Task: estimate the r2SCAN meta-GGA result for ordered Sn1.5SiGe0.5N4 in No. 8 (pressure: 10 GPa).
Answer: conduction-band effective mass 0.30 m_e

Task: estimate the GGA-PBEsol result for SrTaNO2 in Pmc21 (-1% uniaxial strain along [010]).
Answer: conduction-band effective mass 0.51 m_e

In experiments on unstrained WO3 (P21/c), the electron mass is 0.9 m_e (298 K, approximate value).
Q: What does r2SCAN meta-GGA give for beta-WO3 in No. 60 ((001) plane strained biaxially by -1%)?
A: The conduction-band effective mass is 0.42 m_e.

Q: What does GGA-PBEsol give for LaCsS2 in No. 166 ((11-20) plane strained biaxially by -0.8%) (remark: doubtful)?
A: The conduction-band effective mass is 0.55 m_e.